Calculated properties

crystal; symmetry; case; theory; remark; v_L (polycrystal) [km/s]; transverse elastic wave velocity in the polycrystal [km/s]; Debye temperature from elastic constants [K]
Mn2GaGe; I4mm; -; DFT (PBEsol); -; 6.185; 3.628; 508.2
Cs2CdGeCl6; Fm-3m; -; PET-MAD-S 1.6 (machine-learned potential); -; 3.767; 2.086; 224.2
Mo4SnPb3O16; R3; -; DFT (PBEsol); -; 2.761; 1.627; 212.1
FrCsAgGaCl6; F-43m; -; PET-MAD-S 1.6 (machine-learned potential); -; 3.443; 1.886; 208.0
Ca4Sc6O13; I-43m; -; MACE-MPA-0 (machine-learned potential); -; 5.980; 2.603; 331.2
KNa2Bi; Fm-3m; lattice parameters set to KNa2Sb values; DFT (PBEsol); -; 3.158; 1.869; 202.0
GaAl4N5; Imm2; -; DFT (PBEsol); -; 9.555; 5.475; 822.9
LuScAs2O8; I-4; -; DFT (PBEsol); -; 6.490; 3.454; 521.7
Nb6NiPt; Pm-3; -; PET-OMat-S (machine-learned potential); -; 5.451; 2.867; 370.6
Pt7Zn; Fm-3m; -; GFN1-xTB (tight binding); -; 3.318; 0.946; 126.0
MgHfZn2; Fm-3m; -; MACE-MPA-0 (machine-learned potential); -; 4.336; 2.535; 324.5
Hf3Nb3Au2; R32; -; HSE06 hybrid DFT; -; 4.551; 2.513; 313.2
Fr2Rb2Cu3AgTe4; Cm; -; DFT (PBEsol); -; 3.002; 1.711; 177.3
Al4P3As; Amm2; -; DFT (PBEsol); -; 7.226; 4.031; 483.9
GaAlSb2; Pmn21; -; DFT (PBEsol); -; 4.343; 2.462; 265.8
VCuAu2; I-4m2; -; DFT (PBEsol); not the ground state; 4.053; 1.885; 256.8
MgScRh; I4mm; -; optPBE-vdW; -; 4.843; 2.629; 329.1
Ba2ZrPdO6; Fm-3m; -; DFT (PBEsol); -; 6.493; 3.711; 516.2
CoAlSi; P21/m; -; DFT (PBEsol); -; 7.490; 4.216; 588.8
Sr2LaFeRu2O9; P-3m1; -; DFT (PBEsol); -; 6.660; 3.532; 513.8
InAl2P2As; Cm; -; r2SCAN meta-GGA; -; 6.075; 3.429; 400.2
Sc6TaSbO2; Fm-3m; -; SevenNet-0 (machine-learned potential); -; 6.021; 2.874; 367.3
Cs2NaLuI6; Fm-3m; -; PET-MAD-S 1.6+D3(BJ) (machine-learned potential); -; 2.407; 1.391; 130.8
GaAlB2N4; Pm; -; DFT (PBEsol); -; 10.60; 6.275; 1026
CsInH4; F-43m; -; PET-OMAD-S (machine-learned potential); -; 1.828; 1.360; 156.6
CsKCd2SPo2; Cm; -; DFT (PBEsol); -; 2.169; 1.153; 116.3
Pd2Ni4ZnCd5; I4/mmm; -; DFT (PBEsol); -; 4.410; 2.044; 280.3
RhPtZnCd; Pmmm; -; DFT (PBEsol); -; 4.382; 2.035; 276.8
NbIrTiAl; F-43m; -; PET-OMat-S (machine-learned potential); not the ground state; 5.262; 2.576; 342.2
zinc-blende magnesium selenide; -; -; PET-OMAD-S (machine-learned potential); -; 4.246; 1.849; 209.4
Lu3Pd6AgAu2; C2/m; -; DFT (PBEsol); -; 4.138; 2.129; 277.3
Mg4HfSnO8; F-43m; -; PET-OMat-S (machine-learned potential); -; 6.566; 3.353; 493.2